| formula | symmetry | case | theory | remark | electron affinity (EA) [eV] |
|---|---|---|---|---|---|
| scheelite-type calcium molybdate(101) surface | - | 14.2 Å film | vdW-DF2 | - | 2.94 |
| LaFAt2 | R3m | sheet, 3 layers | r2SCAN+D3(BJ) | doubtful: the result may have an error that comes from the set-up or the analysis | 3.52 |
| MgBe₂P₂(112̄0) surface | #164 | 7.3 Å film | BLYP | - | 3.33 |
| MnPt₂Se₆ | - | point defect V_{Pt}⁰ in a sheet, 27-atom cell | DFT-r2SCAN | doubtful | 4.92 |